Simulation summary

crystal & space group & case & theory & result \\
\hline
Fe$_2$GaAs & P2$_1$ & - & DFT-LDA & lattice constant a 4.541 Å; lattice constant b 4.540 Å; lattice constant c 4.587 Å; density 9.008 g/cm³; mean distance to the nearest neighbour 2.306 Å; β of the conventional cell 92.23 ° \\
ordered SnS$_{0.5}$Se$_{1.5}$ & P2$_1$/m & two-dimensional (2D) nanosheet, 3 monolayers & PBEsol+D3(BJ) & computed smallest direct gap 0.832 eV \\